First-principles data

## bixbyite In2O3 in Ia-3, In-site Pd, charge 0, spin 1/2, on the In site with 6 O at a mean 2.18 Å, about Ci symmetry, nucleus: Pd with 6 O at 2.06 to 2.27 Å, part of the defect and with the most spin
r²SCAN on HSE06 geometries results
remark: transition-metal guests' couplings missed their lab check; the orbital term is left out, and may be large
anisotropic hyperfine parameter b for ¹⁰⁵Pd (A∥ = a + 2b): -32.7 MHz

## MgO in Fm-3m, Pd on Mg's site, charge +1, spin 1/2, about D4h symmetry, nucleus: Pd with 6 O at 2.05 to 2.21 Å, part of the defect and with the most spin
PBEsol on HSE06 geometries results
remark: transition-metal guests' couplings missed their lab check; the orbital term is left out, and may be large
anisotropic hyperfine parameter b for ¹⁰⁵Pd (A∥ = a + 2b): -34.6 MHz